Computed values

[r²SCAN+rVV10] film of Al(111) on FeB-structured ZrSi(111): work of separation = 2.23 J/m², work of adhesion (at most twice the metal's surface energy) = 2.06 J/m², contact angle = 0 degrees, spacing = 1.49 Å
[r²SCAN+rVV10] hexagonal Ti2AlN(0001)/monoclinic GdTaO4(010) interface (remark: this method failed a lab check: work of separation): work of separation = 2.40 J/m²